HSE06 run on trigonal Co2CdF6(10-10) surface (space group P-31m), 17.9 Å film (remark: doubtful: the cells may be in different spin or electronic states, so their differences needn't come from the stated change) finished: specific surface energy = 0.72 J/m^2
HSE06 run on tetragonal RuBaP(101) surface (space group P4/nmm), 11.2 Å film (remark: doubtful: it includes the strain energy of another functional's geometry) finished: specific surface energy = 0.94 J/m^2
HISS run on tetragonal CoWZrSi2(100) surface (space group I-4m2), 3.7 Å film (remark: doubtful: it includes the strain energy of another functional's geometry) finished: specific surface energy = 2.36 J/m^2
BEEF-vdW run on rhombohedral HgMnTe2(11-20) surface (space group R-3m), 7.6 Å film (remark: doubtful: it includes the strain energy of another functional's geometry) finished: specific surface energy = 0.32 J/m^2
PET-OMat-S (machine-learned potential) run on orthorhombic ordered PbS0.75Se0.25(010) surface (space group Pmmn), 9.0 Å film finished: specific surface energy = 0.22 J/m^2
r2SCAN run on tetragonal AlMnSi(001) surface (space group P4/nmm), 11.4 Å film (remark: doubtful: it includes the strain energy of another functional's geometry) finished: specific surface energy = 1.66 J/m^2
r2SCAN run on hexagonal SnMn(10-11) surface (space group P6/mmm), 7.4 Å film finished: specific surface energy = 1.05 J/m^2
PET-MAD-S 1.6+D3(BJ) (machine-learned potential) run on MgCd2Te3 (space group Cmc21), (110) surface, 13.5 Å film finished: specific surface energy = 0.40 J/m^2
HISS+SOC run on trigonal TlBaAs(11-20) surface (space group P3m1), 6.9 Å film (remark: doubtful: it includes the strain energy of another functional's geometry) finished: specific surface energy = 0.46 J/m^2
PBEsol run on trigonal Y2SSeH2(11-20) surface (space group P-3m1), 7.5 Å film finished: specific surface energy = 1.14 J/m^2
PET-OMat-S (machine-learned potential) run on orthorhombic potassium aurate(III) (KAuO2) (space group Cmcm), (100) face, 10.8 Å film finished: specific surface energy = 0.18 J/m^2
r2SCAN run on tetragonal NbTiZr2N4(110) surface (space group P4mm), 11.1 Å film finished: specific surface energy = 1.35 J/m^2
PBEsol run on Hf4AuZnN2 (space group P-6m2), (11-20) surface, 8.0 Å film finished: specific surface energy = 2.02 J/m^2
rev-vdW-DF2 run on PtPdTeSe3 (space group Pc), (010) surface, 12.0 Å film (remark: doubtful: it includes the strain energy of another functional's geometry) finished: specific surface energy = 0.77 J/m^2
HSE03 run on tetragonal zirconium monosulfide (ZrS) (space group P4/nmm), (100) face, 8.9 Å film (remark: doubtful: it includes the strain energy of another functional's geometry) finished: specific surface energy = 1.27 J/m^2
PET-OMat-S (machine-learned potential) run on Pb4SSe2Te (space group R3m), (11-20) surface, 10.8 Å film finished: specific surface energy = 0.34 J/m^2
r2SCAN run on tetragonal vanadium monoboride (VB) (space group I41/amd), (110) face, 5.3 Å film finished: specific surface energy = 3.50 J/m^2
HSEsol run on InTeS2 (space group R-3m), (11-20) surface, 5.7 Å film (remark: doubtful: it includes the strain energy of another functional's geometry) finished: specific surface energy = 0.39 J/m^2
r2SCAN run on trigonal Pb2MgSSe2(11-20) surface (space group P3m1), 6.1 Å film finished: specific surface energy = 0.51 J/m^2
r2SCAN run on tetragonal AlAg2(101) surface (space group P4/nmm), 11.1 Å film finished: specific surface energy = 0.99 J/m^2
HSEsol run on Mg2TaN3 (space group C2/c), (110) surface, 5.0 Å film (remark: doubtful: it includes the strain energy of another functional's geometry) finished: specific surface energy = 1.55 J/m^2
optB88-vdW run on tetragonal BiAu2Y2(100) surface (space group P4/mbm), 11.8 Å film (remark: doubtful: it includes the strain energy of another functional's geometry) finished: specific surface energy = 1.15 J/m^2
PBEsol run on monoclinic ZnSnO2(010) surface (space group Pm), 15.3 Å film finished: specific surface energy = 0.61 J/m^2
HSE06 run on monoclinic WSb2S(110) surface (space group C2/m), 9.4 Å film (remark: doubtful: it includes the strain energy of another functional's geometry) finished: specific surface energy = 0.92 J/m^2